- SrO-terminated tetragonal SrTiO3 (001), originally clean, after adsorbing 9.9 HF per square nanometre, simulation cell with a 1.21 nm² cross-section parallel to the surface: r2SCAN+rVV10 (remark: a rebuilt layer, which a real surface needn't reach; from a provisional projection) mean ICOHP of the intact back bonds to Sr before the modification (lifted surface O bonded to 2 H of the added atoms) -0.74 eV, mean ICOHP of the intact back bonds to Sr after the modification (lifted surface O bonded to 2 H of the added atoms) -0.75 eV